Compound  Space group  Case  Method  Result
ordered K1.5Na0.5SO4  P-3m1, no. 164  (0001) face, a half layer of K termination above O  DFT-r2SCAN  filled surface-state level above E_v 0.13 eV; directionally averaged tensile surface stress 0.1 N/m
Al2Ba3P4  Pnma, no. 62  (101) face, 2 Ba termination above Ba  r²SCAN+rVV10  filled surface-state level above E_v 0.23 eV; directionally averaged tensile surface stress 0.7 N/m
Au2Cs3Br11  P2_1/c, no. 14  (010) face, Br termination above a half layer of Br, Br, Cs, Br, Br, Au, a half layer of Br and Cs  r²SCAN+rVV10  filled surface-state level above E_v 0.73 eV; directionally averaged tensile surface stress 0.1 N/m
α-Fe2O3  R-3c, no. 167  (10-11) face, O termination above Fe  r²SCAN+U  filled surface-state level above E_v 0.40 eV; directionally averaged tensile surface stress 0.2 N/m
NbRhCa2O6  P2_1/c, no. 14  (10-1) face, 2 O termination above O  DFT-r2SCAN  filled surface-state level above E_v 0.21 eV; surface LUMO depth below the bulk conduction band minimum 0.42 eV; directionally averaged tensile surface stress 2.1 N/m
Ti2CaO5  Pbam, no. 55  (111) face, Ca termination above 2 O  DFT-r2SCAN  filled surface-state level above E_v 0.35 eV; directionally averaged tensile surface stress 0.2 N/m
KCuZrSe3  Cmcm  (001) surface, ending in half a plane of KCuSe over Se  DFT-r2SCAN  filled surface-state level above E_v 0.27 eV; surface LUMO depth below the bulk conduction band minimum 0.13 eV; directionally averaged tensile surface stress 0.1 N/m
Al2SeO6  Pnnm, no. 58  (100) face, 2 O termination above O  DFT-r2SCAN  filled surface-state level above E_v 0.47 eV; directionally averaged tensile surface stress -0.6 N/m